Computed values

Calculations on the recoil ejection of GeH from the surface of Si0.5Ge0.5(100)-(2×1), with one H on each dimer atom (kick 25° from the outward normal at a random open azimuth to the group GeH as a whole, which has 2 Ge-Ge and 1 Ge-Si bonds to the surface and whose Ge lies 1.45 Å below the highest atom, 1.22 nm² cell at 0 K) with r²SCAN yield a mean length of its Ge-Ge bonds to the surface (before the kick) of 2.45 Å, a pre-kick Ge-Si surface-attachment bond length of 2.45 Å, a Ge-H bond length within the group (before the kick) of 1.54 Å and an initial net Bader charge of the group of -0.08 e.